With r²SCAN, of the electrons alone, at long wavelengths, we obtain for Ba₃O₅Si (I4/mcm, No. 140) a refractive index of 1.885 and a birefringence of 0.011.
With HSE06, on the structure from r²SCAN+U, of the electrons alone, at long wavelengths, we obtain for Sr7Cu16FeO24 (Cm) a refractive index of 2.162 and a birefringence of 0.582.
Calculations on CaHfN₂ (R3̄m, No. 166) with r²SCAN, of the electrons alone, at long wavelengths yield a refractive index of 2.845 and a birefringence of 0.262.
With r²SCAN, of the electrons alone, at long wavelengths, we obtain for ordered In₀.₅Ga₀.₅O (Pbca, No. 61) a refractive index of 2.713 and a birefringence of 0.383.
Calculations on GaPSZn (R3m, No. 160) with r²SCAN, of the electrons alone, at long wavelengths yield a refractive index of 2.690 and a birefringence of 0.060.
With HSE06+D3, of the electrons alone, at long wavelengths, we obtain for O₃SnZr (R3̄, No. 148) a refractive index of 2.117 and a birefringence of 0.159.
Calculations on B1 OZn with r²SCAN, of the electrons alone, at long wavelengths yield a refractive index of 2.181 and a birefringence of 0.000. When OZn (zincite, P63mc) is measured, the refractive index is 2.013 (at 589 nm) and the size of the birefringence is 0.016 (at 589 nm, natural crystal, 99.63% OZn).
Calculations on Ba₃P₃Sn (P2₁/c, No. 14) with r²SCAN, of the electrons alone, at long wavelengths yield a refractive index of 3.040 and a birefringence of 0.073.
With r²SCAN, of the electrons alone, at long wavelengths, we obtain for SeTe₂Zn₃ (Cc, No. 9) a refractive index of 2.725 and a birefringence of 0.006.
Calculations on baddeleyite-type NOTa with HSE06, of the electrons alone, at long wavelengths yield a refractive index of 2.672 and a birefringence of 0.245.
Calculations on MnO₃₂Zr₁₅ (P1, No. 1) with HSE06, on the structure from r²SCAN, of the electrons alone, at long wavelengths yield a refractive index of 2.229 and a birefringence of 0.066.
Calculations on ZnNiSi2O6 (C2/c) with HSE06, on the structure from r²SCAN+U, of the electrons alone, at long wavelengths yield a refractive index of 1.745 and a birefringence of 0.043.
With r²SCAN, of the electrons alone, at long wavelengths, we obtain for Bi₂Ca₂O₅ (P1̄, No. 2) a refractive index of 2.107 and a birefringence of 0.125.
With r²SCAN, of the electrons alone, at long wavelengths, we obtain for scheelite-type BaMoO₄ a refractive index of 1.837 and a birefringence of 0.007.
With r²SCAN, of the electrons alone, at long wavelengths, we obtain for Al₂O₅Sr₂ (Ima2, No. 46) a refractive index of 1.813 and a birefringence of 0.022.
Calculations on β-Al₂O₅Ti with HSE06, of the electrons alone, at long wavelengths yield a refractive index of 1.905 and a birefringence of 0.090. In experiments on it, the refractive index is 2.06 (at 589 nm, greatest principal value).